At the ωB97X level, C6H5N3OS in P21 (pressurized to 4 GPa) shows a calculated VBM–CBM gap of 8.17 eV.
According to HSE06, HP3-SiS2 (pressurized to 6 GPa) has a calculated VBM–CBM gap of 3.36 eV.